With r2SCAN+rVV10, we obtain for MoSi2-type Ti2Pd (I4/mmm) a shear modulus of 68 GPa and a Young's modulus of 177 GPa.
Calculations on HfBeBi (Cmcm) with r2SCAN+rVV10 yield a shear modulus of 31 GPa and a Young's modulus of 77 GPa.